DFT results

We ran r2SCAN molecular dynamics on the recoil ejection of Cl from the surface of HCl-dosed clean amorphous InGaZnO₄, 3.4 HCl/nm² (kick along the outward normal to the Cl atom, which has 1 Cl-In bond to the surface and lies 0.01 Å below the highest atom, 1.16 nm² cell at 0 K, one trajectory after a recoil of 4.921 eV) (remark: the fragment may still share charge with the slab where its flight was stopped; a learned potential made the glass) and found that its outward z-displacement of Cl at time 10.3 fs is 0.52 Å, its outward z-displacement of Cl at time 20.8 fs is 1.00 Å, its outward z-displacement of Cl at time 34.3 fs is 1.55 Å, its outward z-displacement of Cl at time 47.8 fs is 2.02 Å, its outward z-displacement of Cl at time 64.3 fs is 2.53 Å and its outward z-displacement of Cl at time 82.3 fs is 3.02 Å.